Calculated properties

Formula & System & Theory & Remark & net areal density of Ir atoms added per cycle at 400 °C [atoms/nm²] \\
\hline
Ir(acac)3–O$_3$–H$_2$ thermal ALD process for Ir on Ir(211) & doses: 10 Pa for 2 s then 100 Pa for 10 s then 100 Pa for 10 s, with 5 s purges, acac: acetylacetonate & a mean-field microkinetic model on rev-vdW-DF2 (worse than guessing on published processes) & this model missed its lab check; every site acts as a step edge in the model; the model has no sink for the precursor's carbon, so any that stays limits growth; etching; that may be false, as this functional puts deposition too far uphill; the outcome rests on a by-product's vapour pressure, which is very unsure; etching may be this functional's error & -6.0 \\